Simulation summary

Q: What does Boltzmann equation in r²SCAN+rVV10 give for Mo<sub>2</sub>O<sub>3</sub> [P4/mbm] (temperature: 300, grain: 20) (remark: without scattering by electrons; metallic, and in good metals electrons carry most of the heat; the lattice part leaves out scattering by electrons, so may be too high)?
A: The directionally averaged lattice thermal conductivity κ<sub>L</sub> at 300 K from the r2SCAN phonon BTE is 14.15 W/m·K, the r2SCAN BTE phonon thermal conductivity κ<sub>ph</sub> in the direction of poorest heat conduction at 300 K is 10.10 W/m·K, the ratio of largest to smallest principal lattice thermal conductivity at 300 K from the phonon Boltzmann equation at the r²SCAN level is 2.20 and the mean phonon thermal conductivity κ<sub>ph</sub> at 300 K and 20 nm grain size calculated using r2SCAN with van der Waals corrections is 4.89 W/m·K.

Q: What does Boltzmann equation in r²SCAN give for CdAlSbTe [R3m] (temperature: 300, grain: 2)?
A: The directionally averaged lattice thermal conductivity κ<sub>L</sub> at 300 K from the r2SCAN phonon BTE is 8.91 W/m·K, the r2SCAN BTE phonon thermal conductivity κ<sub>ph</sub> in the direction of poorest heat conduction at 300 K is 7.06 W/m·K, the ratio of largest to smallest principal lattice thermal conductivity at 300 K from the phonon Boltzmann equation at the r²SCAN level is 1.39, the average relative linewidth ⟨Γ/ω⟩ at 300 K from the r2SCAN phonon Boltzmann equation is 0.86 %, the fraction of the phonon thermal conductivity carried by interband tunneling at 300 K (r2SCAN BTE) is 0.49 % and the κ<sub>l</sub>,avg at T = 300 K and grain size d = 2 nm from r²SCAN Boltzmann transport calculations is 0.533 W/m·K.

Task: estimate the Boltzmann equation in r²SCAN result for Sc<sub>3</sub>InS<sub>6</sub> [R3].
Answer: directionally averaged lattice thermal conductivity κ<sub>L</sub> at 300 K from the r2SCAN phonon BTE 2.87 W/m·K, r2SCAN BTE phonon thermal conductivity κ<sub>ph</sub> in the direction of poorest heat conduction at 300 K 2.74 W/m·K, ratio of largest to smallest principal lattice thermal conductivity at 300 K from the phonon Boltzmann equation at the r²SCAN level 1.14, average relative linewidth ⟨Γ/ω⟩ at 300 K from the r2SCAN phonon Boltzmann equation 2.33 % and fraction of the phonon thermal conductivity carried by interband tunneling at 300 K (r2SCAN BTE) 10.09 %

Task: estimate the Boltzmann equation in r²SCAN result for Ba<sub>4</sub>Nb<sub>2</sub>O<sub>9</sub> [P-6] (temperature: 300).
Answer: directionally averaged lattice thermal conductivity κ<sub>L</sub> at 300 K from the r2SCAN phonon BTE 1.31 W/m·K, lowest directional κ<sub>L</sub> at 300 K (r2SCAN) 1.31 W/m·K, maximum-to-minimum directional phonon thermal conductivity ratio at 300 K from the r²SCAN functional 1, r2SCAN average phonon linewidth-to-frequency ratio at 300 K 4.7 % and fraction of the phonon thermal conductivity carried by interband tunneling at 300 K (r2SCAN BTE) 31.85 %

Q: What does Boltzmann equation in r²SCAN give for Ga4GeSb2Se [I-4] (temperature: 300)?
A: The directionally averaged lattice thermal conductivity κ<sub>L</sub> at 300 K from the r2SCAN phonon BTE is 10.07 W/m·K, the r2SCAN BTE phonon thermal conductivity κ<sub>ph</sub> in the direction of poorest heat conduction at 300 K is 8.91 W/m·K, the ratio of largest to smallest principal lattice thermal conductivity at 300 K from the phonon Boltzmann equation at the r²SCAN level is 1.20, the average relative linewidth ⟨Γ/ω⟩ at 300 K from the r2SCAN phonon Boltzmann equation is 0.92 % and the fraction of the phonon thermal conductivity carried by interband tunneling at 300 K (r2SCAN BTE) is 0.89 %.

Task: estimate the Boltzmann equation in r²SCAN result for ZnBeGe<sub>2</sub>N<sub>4</sub> [Pc] (temperature: 300, grain: 20).
Answer: directionally averaged lattice thermal conductivity κ<sub>L</sub> at 300 K from the r2SCAN phonon BTE 43.07 W/m·K, r2SCAN BTE phonon thermal conductivity κ<sub>ph</sub> in the direction of poorest heat conduction at 300 K 40.43 W/m·K, ratio of largest to smallest principal lattice thermal conductivity at 300 K from the phonon Boltzmann equation at the r²SCAN level 1.12, average relative linewidth ⟨Γ/ω⟩ at 300 K from the r2SCAN phonon Boltzmann equation 0.38 %, fraction of the phonon thermal conductivity carried by interband tunneling at 300 K (r2SCAN BTE) 0.35 % and r²SCAN κ<sub>l</sub>,avg at T = 300 K and grain size d = 20 nm 5.65 W/m·K

Q: What does Boltzmann equation in r²SCAN give for ScIn<sub>3</sub>S<sub>6</sub> [I4<sub>1</sub>/amd] (temperature: 300)?
A: The directionally averaged lattice thermal conductivity κ<sub>L</sub> at 300 K from the r2SCAN phonon BTE is 2.25 W/m·K, the lowest directional κ<sub>L</sub> at 300 K (r2SCAN) is 2.25 W/m·K, the ratio of largest to smallest principal lattice thermal conductivity at 300 K from the phonon Boltzmann equation at the r²SCAN level is 1.00, the average relative linewidth ⟨Γ/ω⟩ at 300 K from the r2SCAN phonon Boltzmann equation is 2.69 % and the fraction of the phonon thermal conductivity carried by interband tunneling at 300 K (r2SCAN BTE) is 13.21 %.

Q: What does Boltzmann equation in r²SCAN give for t-ZrO<sub>2</sub> (temperature: 300)?
A: The directionally averaged lattice thermal conductivity κ<sub>L</sub> at 300 K from the r2SCAN phonon BTE is 5.44 W/m·K, the r2SCAN BTE phonon thermal conductivity κ<sub>ph</sub> in the direction of poorest heat conduction at 300 K is 4.28 W/m·K, the ratio of largest to smallest principal lattice thermal conductivity at 300 K from the phonon Boltzmann equation at the r²SCAN level is 1.41, the r2SCAN average phonon linewidth-to-frequency ratio at 300 K is 5.1 % and the fraction of the phonon thermal conductivity carried by interband tunneling at 300 K (r2SCAN BTE) is 8.77 %.
Measurements on ZrO2 (P42/nmc) find a thermal conductivity of 2.5 W/(m K) (tetragonal, ceramic, 293 K, Y2O3-stabilised (Y-TZP)).

Task: estimate the Boltzmann equation in r²SCAN result for In<sub>2</sub>Ga<sub>4</sub>O<sub>9</sub> [C2/m] (temperature: 300).
Answer: directionally averaged lattice thermal conductivity κ<sub>L</sub> at 300 K from the r2SCAN phonon BTE 11.74 W/m·K, lowest directional κ<sub>L</sub> at 300 K (r2SCAN) 9.10 W/m·K, ratio of largest to smallest principal lattice thermal conductivity at 300 K from the phonon Boltzmann equation at the r²SCAN level 1.65, average relative linewidth ⟨Γ/ω⟩ at 300 K from the r2SCAN phonon Boltzmann equation 1.28 % and fraction of the phonon thermal conductivity carried by interband tunneling at 300 K (r2SCAN BTE) 4.41 %

Task: estimate the Boltzmann equation in r²SCAN+rVV10 result for SrTh<sub>2</sub>Te<sub>5</sub> [P2<sub>1</sub>/c] (temperature: 300).
Answer: directionally averaged lattice thermal conductivity κ<sub>L</sub> at 300 K from the r2SCAN phonon BTE 0.80 W/m·K, lattice thermal conductivity along the least conductive direction at 300 K (dispersion-corrected r2SCAN) 0.68 W/m·K, lattice thermal conductivity anisotropy κ<sub>max</sub>/κ<sub>min</sub> at 300 K (dispersion-corrected r2SCAN) 1.38, r2SCAN+vdW average phonon linewidth-to-frequency ratio at 300 K 2.2 % and fraction of the phonon thermal conductivity carried by interband tunneling at 300 K (r2SCAN BTE) 23.09 %

Task: estimate the Boltzmann equation in r²SCAN+rVV10 result for ZnGaPS [R3m] (temperature: 300, grain: 20).
Answer: directionally averaged lattice thermal conductivity κ<sub>L</sub> at 300 K from the r2SCAN phonon BTE 34.30 W/m·K, r2SCAN BTE phonon thermal conductivity κ<sub>ph</sub> in the direction of poorest heat conduction at 300 K 33.45 W/m·K, ratio of largest to smallest principal lattice thermal conductivity at 300 K from the phonon Boltzmann equation at the r²SCAN level 1.08, average relative linewidth ⟨Γ/ω⟩ at 300 K from the r2SCAN phonon Boltzmann equation 1.15 %, fraction of the phonon thermal conductivity carried by interband tunneling at 300 K (r2SCAN BTE) 0.30 % and κ<sub>l</sub>,avg at T = 300 K and grain size d = 20 nm from r²SCAN Boltzmann transport calculations 4.68 W/m·K

Task: estimate the Boltzmann equation in r²SCAN+rVV10 result for CdAlSbSe [I2<sub>1</sub>2<sub>1</sub>2<sub>1</sub>] (temperature: 300).
Answer: directionally averaged lattice thermal conductivity κ<sub>L</sub> at 300 K from the r2SCAN phonon BTE 1.73 W/m·K, r2SCAN BTE phonon thermal conductivity κ<sub>ph</sub> in the direction of poorest heat conduction at 300 K 1.54 W/m·K, ratio of largest to smallest principal lattice thermal conductivity at 300 K from the phonon Boltzmann equation at the r²SCAN level 1.26, average relative linewidth ⟨Γ/ω⟩ at 300 K from the r2SCAN phonon Boltzmann equation 3.40 % and fraction of the phonon thermal conductivity carried by interband tunneling at 300 K (r2SCAN BTE) 6.06 %

Task: estimate the Boltzmann equation in r²SCAN result for Hf<sub>2</sub>ZrN<sub>4</sub> [Pnma] (temperature: 300).
Answer: directionally averaged lattice thermal conductivity κ<sub>L</sub> at 300 K from the r2SCAN phonon BTE 6.20 W/m·K, r2SCAN BTE phonon thermal conductivity κ<sub>ph</sub> in the direction of poorest heat conduction at 300 K 3.34 W/m·K, ratio of largest to smallest principal lattice thermal conductivity at 300 K from the phonon Boltzmann equation at the r²SCAN level 3.37, r2SCAN average phonon linewidth-to-frequency ratio at 300 K 1.8 % and relative coherence contribution to the lattice thermal conductivity at 300 K (r2SCAN) 7.30 %

Q: What does Boltzmann equation in r²SCAN give for Cu<sub>2</sub>ZnSiSe<sub>3</sub>S [P1] (temperature: 300)?
A: The directionally averaged lattice thermal conductivity κ<sub>L</sub> at 300 K from the r2SCAN phonon BTE is 4.58 W/m·K, the r2SCAN BTE phonon thermal conductivity κ<sub>ph</sub> in the direction of poorest heat conduction at 300 K is 4.32 W/m·K, the ratio of largest to smallest principal lattice thermal conductivity at 300 K from the phonon Boltzmann equation at the r²SCAN level is 1.10, the average relative linewidth ⟨Γ/ω⟩ at 300 K from the r2SCAN phonon Boltzmann equation is 2.46 % and the fraction of the phonon thermal conductivity carried by interband tunneling at 300 K (r2SCAN BTE) is 2.18 %.

Task: estimate the Boltzmann equation in r²SCAN result for AlSiCN [Pmc2<sub>1</sub>] (temperature: 300, grain: 20).
Answer: directionally averaged lattice thermal conductivity κ<sub>L</sub> at 300 K from the r2SCAN phonon BTE 214.54 W/m·K, r2SCAN BTE phonon thermal conductivity κ<sub>ph</sub> in the direction of poorest heat conduction at 300 K 198.04 W/m·K, ratio of largest to smallest principal lattice thermal conductivity at 300 K from the phonon Boltzmann equation at the r²SCAN level 1.24, average relative linewidth ⟨Γ/ω⟩ at 300 K from the r2SCAN phonon Boltzmann equation 0.21 %, fraction of the phonon thermal conductivity carried by interband tunneling at 300 K (r2SCAN BTE) 0.06 % and r²SCAN κ<sub>l</sub>,avg at T = 300 K and grain size d = 20 nm 25.76 W/m·K

Task: estimate the Boltzmann equation in r²SCAN result for ZnIn2GeN4 [Pmn21] (temperature: 300).
Answer: directionally averaged lattice thermal conductivity κ<sub>L</sub> at 300 K from the r2SCAN phonon BTE 33.24 W/m·K, r2SCAN BTE phonon thermal conductivity κ<sub>ph</sub> in the direction of poorest heat conduction at 300 K 31.33 W/m·K, ratio of largest to smallest principal lattice thermal conductivity at 300 K from the phonon Boltzmann equation at the r²SCAN level 1.16, average relative linewidth ⟨Γ/ω⟩ at 300 K from the r2SCAN phonon Boltzmann equation 0.70 % and fraction of the phonon thermal conductivity carried by interband tunneling at 300 K (r2SCAN BTE) 0.41 %